When the neutral Se_{i} defect in Sr3SeF3 (#148) (28-atom supercell, referenced to the pure elements) is calculated with r2SCAN, the defect formation enthalpy ΔHf is -5.07 eV. When the neutral V_{B} defect in BaRh2B2 (#139) (25-atom supercell, referenced to the pure elements) is calculated with SevenNet-l3i5 (machine-learned potential), the defect formation enthalpy ΔHf is 0.94 eV. When the neutral V_{Se} defect in Y4SiSeS2 (#10) (32-atom supercell, referenced to the pure elements) is calculated with r2SCAN-L (remark: doubtful: it includes the strain energy of another functional's geometry), the defect formation enthalpy ΔHf is 4.37 eV. When the neutral Pd_{Sn} defect in Pd4Sn (#43) (30-atom host supercell, Pd-rich regime) is calculated with HSE06 (remark: doubtful: it includes the strain energy of another functional's geometry), the defect formation enthalpy ΔHf is -0.20 eV. We ran PET-OMat-S (machine-learned potential) on the neutral Ru_{Mg} defect in MgTaRuCo (#216) (32-atom supercell, referenced to the pure elements) and found that its defect formation enthalpy ΔHf is 1.48 eV. When the neutral O_{i} defect in Y3ScIr4 (#123) (32-atom supercell, referenced to the pure elements) is calculated with HSE06 (remark: doubtful: it includes the strain energy of another functional's geometry), the defect formation enthalpy ΔHf is -2.96 eV. We ran r2SCAN on the neutral V_{In} defect in ordered Hf0.5Ti0.5In0.5Al0.5 (#99) (32-atom supercell, referenced to the pure elements) and found that its defect formation enthalpy ΔHf is 2.26 eV. We ran r2SCAN+D3(BJ)-ATM on the neutral V_{Hg} defect (next to 1 S, 1 Se and 2 Te) in ordered HgS0.25Se0.5Te0.25 (#1) (32-atom supercell, referenced to the pure elements) and found that its defect formation enthalpy ΔHf is 1.72 eV.